First-principles data

PBE gives In2GaPAs2 (Imm2) (+1% biaxial strain in the (100) plane) a V/N of 26.9 Å³/atom.
PET-OMAD-S+D3(BJ) (machine-learned potential) predicts that Zn₃SeTe₂ (P3m1) (remark: without LO-TO splitting) has an ω_max(Γ) of 234 cm-1.
PBEsol0 predicts that SnSb₂O₆ (R3) (R3 order with 35% unlike pairs) (remark: doubtful: it includes the strain energy of another functional's geometry) has a ΔE relative to the R3 ordered structure (50% unlike pairs) of -4.329 meV per atom.
PBE gives Li₂TaNbO₆ (C2) a calculated band gap Eg of 3.82 eV.